DFT results

B2GP-PLYP-D3(BJ)//ωB97X-D3(BJ) predicts that the gas-phase dissociative ionization e⁻ + Ni(C2Me2)(CO)2 → Ni(C2Me2)(CO) + CO⁺ + 2 e⁻ (C2Me2: 2-butyne) (remark: not checked against measurements) has a thermochemical threshold energy at 0 K of 15.85 eV.

transition-state theory on HSE06-D3(BJ)//r2SCAN+rVV10 gives the etch step (*Ge)2GeF2 + HF(g) → (*Ge)GeF3 + *GeH (HF breaking the Ge-Ge back bond; once the site has reacted with 1 HF) on Ge(100)-2×1 with the dangling bond of every dimer atom saturated by one H (1.28 nm² surface cell) (remark: r2SCAN+rVV10 missed its lab check on barriers) a log10 of the rate of crossing the barrier in s⁻¹ (from the gas at 1 Torr, per free site, 25 °C) of -22.7, a log10 of the rate of crossing the barrier in s⁻¹ (from the gas at 1 Torr, per free site, 250 °C) of -11.6, a log10 of the rate of crossing the barrier in s⁻¹ (from the gas at 1 Torr, per free site, 600 °C) of -5.5, a log10 of the rate constant of crossing the barrier in s⁻¹ (from the adsorbed state, 25 °C) of -19.3, a log10 of the rate constant of crossing the barrier in s⁻¹ (from the adsorbed state, 250 °C) of -5.6 and a log10 of the rate constant of crossing the barrier in s⁻¹ (from the adsorbed state, 600 °C) of 1.8.

a collision-limit estimate on PBE0-D3(BJ) predicts that the gas-phase reaction Ga(NEt2)3 → Ga(NEt2)2 + NEt2 (remark: not checked against measurements) has a log10 of an upper bound on the high-pressure rate constant in s⁻¹ (200 °C) of -11.3, a log10 of an upper bound on the high-pressure rate constant in s⁻¹ (300 °C) of -5.7 and a log10 of an upper bound on the high-pressure rate constant in s⁻¹ (400 °C) of -1.8.

hybrid DFT (HSE06) predicts that an interstitial N atom in bixbyite Dy$_2$O$_3$ (μ$_i$ = μ$_i$(pure element) for every species) (remark: a lower state may be missing; the guest may have taken a host atom's site; the guest's 4f shell is frozen; not checked against measurements) has a formation energy with Fermi level at valence band top (charge -3) of 14.11 eV.